First-principles data

| Crystal | Space group | Case | Functional | Remark | Result |
|---|---|---|---|---|---|
| tausonite (strontium titanium trioxide) | - | W interstitial | r2SCAN meta-GGA | the spin is unsure; a lower state may be missing | unpaired-spin count for q = +6 0.0; unpaired-spin count for q = +5 1; unpaired-spin count for q = +4 0.0; unpaired-spin count for q = 0 2; W site-projected magnetic moment inside the PAW augmentation sphere, defect charge +5 0.68 μ_B; W site-projected magnetic moment inside the PAW augmentation sphere, defect charge 0 1.35 μ_B |
| bare (110) face of tungsten | - | tetrakis(tert-butoxo)hafnium adsorbed on a full inhibitor layer of pyridine (bound by pyridine → C5H4N* + ½ H2; 4.7 per nm²), 1.48 nm² periodic slab, gas held at 10 Pa | transition-state theory on r2SCAN+rVV10 | not checked against measurements; with estimated vibrations | log10 of the equilibrium fractional coverage by the intact molecule at 250 °C, ignoring reactions -8.8 |
| amorphous In-Ga-Zn oxide (In:Ga:Zn = 4:1:1) | - | O atom (bonded to 1 In, 1 Ga and 2 Zn; 3.25 Å from the defect) at interstitial H (charge +1; as a hydroxyl; nearest metals In at 2.3 Å, In at 2.6 Å, Zn at 2.6 Å, In at 2.6 Å and In at 2.8 Å) | LAK on r2SCAN geometries | such values missed their lab check; a learned potential made the glass | nuclear quadrupole coupling constant C_Q of ¹⁷O 3.48 MHz |
| rock-salt ZrN | Fm-3m | interstitial B, in the lowest form on its migration path | RPBE | a rival form or path lies close; not checked against measurements | relaxation volume ΔV_rel 14.1 Å3 |
| parallel two-layer stack with GaS (AbbA sites) below and HfS2 (CaB sites) above | - | registry given bottom first, anions in caps, strained to a shared lattice constant a | HSE06-D3(BJ) on r2SCAN+rVV10 geometries | not checked against measurements | potential step (top vacuum minus bottom vacuum) 34.2 mV |
| gas-phase reaction InMe2(dmp) + NH3 → InMe2(NH2) + NMe2Pr | - | dmp: 3-dimethylaminopropyl | CCSD(T)//PBE0-D3(BJ) | not checked against measurements; the barrier from the reactants' complex may be much higher | single-step enthalpy of the transition state relative to separated reactants at 298 K 115.9 kJ/mol |
| gas-phase reaction GeH3(OiPr) → GeH3 + OiPr | - | - | a collision-limit estimate on PBE0-D3(BJ) | not checked against measurements | log10 k_∞ (s⁻¹), upper bound, 200 °C -20.0; log10 k_∞ (s⁻¹), upper bound, 300 °C -13.3; log10 k_∞ (s⁻¹), upper bound, 400 °C -8.6 |
| tetragonal (P42/nmc) ZrO2 doped with Sn on 3.12% of the cation sites, plus uncompensated vacancies on 3.12% of the O sites | - | no applied stress, one SQS realization with cell contents Zr31SnO62 | r2SCAN+rVV10 | this method missed its lab check | ΔE vs. Pca2_1 3.0 meV per formula unit |
| bare Ru(0001) | - | surface Ru atom (bonded to 9 Ru, and to Se of the adsorbate; level with the adsorbate-free surface's top heavy atom) beside reacted H2Se (split into Se (on Ru) and 2 × H (on Ru)), coverage 0.99 per nm² | RPBE ΔSCF on r2SCAN+rVV10 geometries | its lab check passed, but had no case like this; other products may be lower | binding energy of the Ru 3d5/2 photoemission line (zero at the Fermi level, calibrated using one measured line) 279.72 eV; E_B(Ru 3d5/2) − E_B(substrate Ru 3d5/2) -0.28 eV |
| In- and Nb-codoped o-ZrO2 (Pca2₁), In at 12.5% and Nb at 12.5% of the cation sublattice | - | no applied stress, one SQS realization with cell contents Zr24In4Nb4O64 | r2SCAN meta-GGA | not checked against measurements | bulk modulus (Voigt–Reuss–Hill average) 167 GPa; Hill average of the shear modulus, μ_H 94 GPa |
| aqueous-phase scission of the gallium–arsenic bond in Ga(OH)2(H2O)-AsH2 (a molecular model for GaAs) by the OH⁻ ion | - | reactants plus 3 explicit H2O, etchant conc. 1 M, hydrolysis route | r2SCAN-D4/SMD//B3LYP-D4 | this method missed its lab check; the metal has fewer neighbors than in many solids, so may react far more easily than its film; the metal may hold too few waters; ωB97M-V's barriers on metals are below measured ones | Gibbs free energy of activation ΔG‡ at 25 °C for the greatest climb from the reactants or any previously reached minimum 80.9 kJ/mol; per-bond log10 TST rate (rate in s⁻¹) for 1 M etchant at T = 25 °C -1.4 |
| gaseous In(MeCp)Me2⁻ | - | doublet, rearranged, anion of: dimethyl(methylcyclopentadienyl)indium | ωB97X-D3(BJ) | - | zero-point vibrational energy (ZPVE) 4.882 eV |